{"compound": "amorphous In-Ga-Zn-O (In:Ga:Zn = 4:1:1)", "system": "H atom (neighbours In at 1.82 Å (which has 5 O), In at 2.12 Å (5 O), Zn at 2.24 Å (4 O); nearest O at 2.36 and 2.51 Å) at interstitial H (charge -1; as H on metal; nearest metals In at 1.8 Å, In at 2.1 Å, Zn at 2.2 Å, Zn at 2.8 Å and Ga at 3.0 Å)", "method": "r²SCAN", "remark": "such values missed their lab check, which had only other elements; a learned potential made the glass; the structure isn't a minimum in HSE06; usually not the lowest form at this charge", "C_Q (e²qQ/h) of ²H [MHz]": 0.056, "asymmetry parameter of the nuclear quadrupole interaction": 0.28}
{"compound": "amorphous gallium zinc oxide with an atomic Ga:Zn ratio of 2:1", "system": "H atom (neighbours Ga at 1.56 Å (which has 3 O), Ga at 2.13 Å (4 O); nearest O at 2.38 and 2.65 Å) at interstitial H (charge -1; as H on metal; nearest metals Ga at 1.6 Å, Ga at 2.1 Å, Ga at 2.9 Å, Zn at 3.1 Å and Zn at 3.2 Å)", "method": "LAK on r2SCAN geometries", "remark": "such values missed their lab check, which had only other elements; a learned potential made the glass; usually not the lowest form at this charge; includes a lasting rearrangement of the glass", "C_Q (e²qQ/h) of ²H [MHz]": 0.091, "asymmetry parameter of the nuclear quadrupole interaction": 0.09}
{"compound": "amorphous indium gallium oxide with an atomic In:Ga ratio of 3:1", "system": "H atom (of a hydroxyl; nearest O at 1.003 and 1.65 Å; its O has In at 2.25 Å (which has 6 O), Ga at 2.28 Å (5 O), In at 2.29 Å (4 O)) at interstitial H (charge -1; as a hydroxyl; nearest metals In at 2.6 Å, In at 2.6 Å, In at 2.7 Å, Ga at 2.8 Å and Ga at 2.9 Å)", "method": "HSE06 on r2SCAN geometries", "remark": "such values missed their lab check, which had only other elements; a learned potential made the glass; it may ionize in a larger cell; metals trap two of the electrons, and in HSE06 such forms are almost never as stable as charge +1", "C_Q (e²qQ/h) of ²H [MHz]": 0.186, "asymmetry parameter of the nuclear quadrupole interaction": 0.06}
{"compound": "amorphous indium zinc oxide with an atomic In:Zn ratio of 1:3", "system": "H atom (neighbours Zn at 1.72 Å (which has 3 O), Zn at 1.83 Å (4 O); nearest O at 2.46 and 2.48 Å) at interstitial H (charge -1; as H on metal; nearest metals Zn at 1.7 Å, Zn at 1.8 Å, Zn at 2.5 Å, Zn at 2.6 Å and Zn at 3.0 Å)", "method": "LAK on r2SCAN geometries", "remark": "such values missed their lab check, which had only other elements; a learned potential made the glass; usually not the lowest form at this charge; includes a lasting rearrangement of the glass; the sign means little, as η is near 1", "C_Q (e²qQ/h) of ²H [MHz]": -0.027, "asymmetry parameter of the nuclear quadrupole interaction": 0.89}
{"compound": "a-InGaZnO4 model prepared by cooling at 270 K/ps", "system": "H atom (neighbours Ga at 1.66 Å (which has 4 O), In at 2.31 Å (4 O); nearest O at 2.62 and 2.62 Å) at an O vacancy holding one H (charge +1; as H on metal; the missing O was bonded to 2 In and 1 Ga; nearest metals Ga at 1.9 Å, In at 2.3 Å, In at 2.6 Å, Zn at 2.8 Å and In at 3.1 Å)", "method": "r²SCAN", "remark": "such values missed their lab check, which had only other elements; a learned potential made the glass", "C_Q (e²qQ/h) of ²H [MHz]": 0.055, "asymmetry parameter of the nuclear quadrupole interaction": 0.14}
{"compound": "amorphous indium gallium oxide with an atomic In:Ga ratio of 1:5", "system": "H atom (neighbours Ga at 1.64 Å (which has 3 O), Ga at 2.03 Å (4 O); nearest O at 2.50 and 2.62 Å) at an O vacancy holding two H (charge +2; as one H on metal and a hydroxyl; the missing O was bonded to 1 In and 3 Ga; nearest metals Ga at 1.9 Å, Ga at 2.2 Å, Ga at 2.3 Å, In at 2.5 Å and Ga at 3.6 Å)", "method": "HSE06 on r2SCAN geometries", "remark": "such values missed their lab check, which had only other elements; a learned potential made the glass", "C_Q (e²qQ/h) of ²H [MHz]": 0.071, "asymmetry parameter of the nuclear quadrupole interaction": 0.13}
{"compound": "amorphous gallium zinc oxide with an atomic Ga:Zn ratio of 1:2", "system": "H atom (of a hydroxyl; nearest O at 0.989 and 1.73 Å; its O has Ga at 1.88 Å (which has 4 O), Zn at 1.99 Å (4 O)) at interstitial H (charge +1; as a hydroxyl; nearest metals Ga at 2.4 Å, Zn at 2.4 Å, Zn at 2.4 Å, Zn at 2.7 Å and Zn at 2.9 Å)", "method": "HSE06 on r2SCAN geometries", "remark": "such values missed their lab check, which had only other elements; a learned potential made the glass; includes a lasting rearrangement of the glass", "C_Q (e²qQ/h) of ²H [MHz]": 0.219, "asymmetry parameter of the nuclear quadrupole interaction": 0.10}
{"compound": "amorphous In-Ga-Zn-O (In:Ga:Zn = 1:3:2)", "system": "H atom (neighbours Ga at 1.56 Å (which has 3 O), Zn at 1.84 Å (4 O); nearest O at 2.58 and 2.62 Å) at an O vacancy holding one H (charge +1; as H on metal; the missing O was bonded to 2 Ga and 1 Zn; nearest metals Ga at 1.7 Å, Zn at 1.9 Å, Ga at 2.1 Å, Ga at 2.9 Å and In at 3.5 Å)", "method": "r²SCAN", "remark": "such values missed their lab check, which had only other elements; a learned potential made the glass", "C_Q (e²qQ/h) of ²H [MHz]": 0.089, "asymmetry parameter of the nuclear quadrupole interaction": 0.16}